Crystal	Symmetry	Method	Result
Rb₅CuAs₂	P6₃/mmc, no. 194	r2SCAN+rVV10	quadrupole coupling size (As) 3.12 MHz; highest NQR line (As) 1.56 MHz
CaLaCuS₃	Pnma, no. 62	r2SCAN shifted to the HSE06 gap	refractive index at long wavelengths 2.58; electronic permittivity 6.68; refractive index at 589 nm 2.81; birefringence at long wavelengths 0.034; birefringence at 589 nm 0.049; onset of direct absorption at 1 per μm 2.57 eV
L10 MnGa	P4/mmm	r2SCAN	field gradient Vzz (Mn) 4.96 ×10²¹ V/m²; field gradient's asymmetry (Mn) 0.00; quadrupole coupling size (Mn) 39.5 MHz; highest NQR line (Mn) 11.9 MHz; field gradient Vzz (Ga) -4.00 ×10²¹ V/m²; field gradient's asymmetry (Ga) 0.00
Cu₅AlGe	P4/mmm, no. 123	r2SCAN	resistivity times mean free path along worst axis 9.49 ×10⁻¹⁶ Ω m²
Cu₆AuSi	P6̄m2, no. 187	r2SCAN	states at the Fermi level per eV per atom of its element (Cu 3d) 0.10; states at the Fermi level per eV per atom of its element (Au 5d) 0.075; states at the Fermi level per eV per atom of its element (Si 3p) 0.46
Sr2Ni3Sn2	Pmma	r2SCAN	electrons per atom (filled shells, Ni 3d) 9.0; band centre from the Fermi level (filled shells, Ni 3d) -1.53 eV; electrons per atom (filled shells, Sn 5s) 1.6; band centre from the Fermi level (filled shells, Sn 5s) -7.72 eV; electrons per atom (filled shells, Sn 5p) 3.6; band centre from the Fermi level (filled shells, Sn 5p) -2.55 eV
K2Ni12As7	P-6	r2SCAN	interband ε2 (0.5 eV) 83; interband ε2 (0.75 eV) 48; interband ε2 (1 eV) 39; interband ε2 (1.25 eV) 28; interband ε2 (1.5 eV) 23; interband ε2 (2 eV) 17
NiSnBr6	P-31c	r2SCAN+U+rVV10	electron mass (in the ab plane) 1.6 m_e; electron mass (along c) 1.7 m_e